Simulation summary

aqueous half-reaction [VOF3(OH)(H2O)]⁻ + H⁺ + e⁻ ⇌ [VOF3(H2O)]⁻ + H2O; ωB97M-V/SMD//B3LYP-D4 with no outer waters (remark: this method missed its lab check; the method's mean absolute error on like measurements is 0.49 V); standard reduction potential vs SHE 1.23 V
the aqueous half-reaction [Fe(H3SiO4)(H2O)5]²⁺ + e⁻ ⇌ [Fe(H3SiO4)(H2O)5]⁺, ligand, in any protonation state: silicate; LC-ωPBE-D3(BJ)/SMD//B3LYP-D4 with no outer waters and a literature proton hydration energy (remark: the same calculation in ωB97M-V/SMD missed its lab check; the method's mean absolute error on like measurements is 0.44 V); standard reduction potential vs SHE 1.18 V
the aqueous half-reaction [CrO2(OH)2] + 2 H2O + 3 H⁺ + 3 e⁻ ⇌ [Cr(OH)3(H2O)3]; ωB97M-V/SMD//B3LYP-D4 with no outer waters (remark: this method missed its lab check; the method's mean absolute error on like measurements is 0.49 V); standard reduction potential vs SHE 1.33 V
the aqueous half-reaction [Cu(CH2N5)(H2O)5]⁺ + e⁻ ⇌ [Cu(CH2N5)(H2O)] + 4 H2O, ligand, in any protonation state: 5-aminotetrazolate; r2SCAN-D4/SMD//B3LYP-D4 with 12 explicit outer waters (remark: the method's mean absolute error on like measurements is 0.30 V; a structure keeps a stray imaginary mode); standard reduction potential vs SHE 0.19 V
aqueous half-reaction [MoOF5(OH)]²⁻ + e⁻ ⇌ [MoOF5(OH)]³⁻; r2SCAN-D4/SMD//B3LYP-D4 with 12 explicit outer waters (remark: the method's mean absolute error on like measurements is 0.30 V); standard reduction potential vs SHE -0.60 V
aqueous half-reaction [MoOF(OH)2(H2O)2] + H⁺ + e⁻ ⇌ [MoF(OH)3(H2O)2]; r2SCAN-D4/SMD//B3LYP-D4 with no outer waters (remark: the same calculation in ωB97M-V/SMD missed its lab check; the method's mean absolute error on like measurements is 0.26 V); standard reduction potential vs SHE -0.61 V
aqueous half-reaction [Cu(C3H5NO2S)(H2O)3] + e⁻ ⇌ [Cu(C3H5NO2S)(H2O)]⁻ + 2 H2O, ligand, in any protonation state: L-cysteinate; ωB97M-V/SMD//B3LYP-D4 with no outer waters and a literature proton hydration energy (remark: this method missed its lab check; the method's mean absolute error on like measurements is 0.49 V); standard reduction potential vs SHE 0.13 V
aqueous half-reaction [MoOF3(OH)2]²⁻ + H⁺ + e⁻ ⇌ [MoF3(OH)3]²⁻; ωB97M-V/SMD//B3LYP-D4 with no outer waters (remark: this method missed its lab check; the method's mean absolute error on like measurements is 0.49 V; a species may have a lower form); standard reduction potential vs SHE -0.29 V
aqueous half-reaction [Mn(OH)3(H2O)3] + H⁺ + e⁻ ⇌ [Mn(OH)2(H2O)4]; r2SCAN-D4/SMD//B3LYP-D4 with 12 explicit outer waters (remark: the method's mean absolute error on like measurements is 0.30 V); standard reduction potential vs SHE 0.27 V
the aqueous half-reaction [Cu(C2O4)(H2O)4] + e⁻ ⇌ [Cu(C2O4)(H2O)]⁻ + 3 H2O, ligand, in any protonation state: oxalate; ωB97M-V/SMD//B3LYP-D4 with no outer waters and a literature proton hydration energy (remark: this method missed its lab check; the method's mean absolute error on like measurements is 0.49 V); standard reduction potential vs SHE 0.27 V
proton-coupled electron transfer [VOCl(OH)(H2O)3]⁺ + e⁻ + H⁺ → [VOCl(H2O)4]⁺ in water; ωB97M-V/SMD//B3LYP-D4 with 12 explicit outer waters (remark: the method's mean absolute error on like measurements is 0.19 V); standard reduction potential vs SHE 1.58 V
aqueous half-reaction [Sn(C2O4)(OH)2(H2O)2] + 2 H⁺ + 2 e⁻ ⇌ [Sn(C2O4)(H2O)2] + 2 H2O, ligand, in any protonation state: oxalate; ωB97M-V/C-PCM//B3LYP-D4 with no outer waters (remark: the same calculation in ωB97M-V/SMD missed its lab check); standard reduction potential vs SHE 0.39 V